HSE06 predicts that a V_O–H complex near the Al$_{2}$O$_{3}$/cation-terminated In$_{0.5}$Ga$_{0.5}$As(001) interface (In$_{0.5}$Ga$_{0.5}$As side, 0.1 Å from interface 1, i.e. the upper (001) face of In$_{0.5}$Ga$_{0.5}$As with cation termination meeting Al$_{2}$O$_{3}$) (remark: one site in one model; one charge is only metastable; the passivant doesn't stay bonded at the defect; includes a wider rearrangement of the stack; this method missed its lab check) has an ε(+3/+1) − E$_{VBM}$, In$_{0.5}$Ga$_{0.5}$As of -0.59 eV.